DFT results

r²SCAN run on rhombohedral Pt2Cd2SSe3 in R3m finished: density = 9.268 g/cm³, mean distance to the nearest neighbour = 2.647 Å, lattice constant a = 3.857 Å, lattice constant c = 36.87 Å, mean distance from the Pt site to its 6 nearest neighbours = 2.602 Å